compound  symmetry  functional  result
Ti3O3N2  Cm  r²SCAN  electron mass (along b) 0.46 m_e; electron mass (at 11° from the normal to the ab plane) 1.7 m_e; electron mass (at 11° from a) 7.1 m_e
CuGaCrSe4  P4122  r²SCAN  mean Bader charge (Cu) 0.51 e; mean Bader charge (Ga) 1.12 e; mean Bader charge (Cr) 1.24 e; mean Bader charge (Se) -0.72 e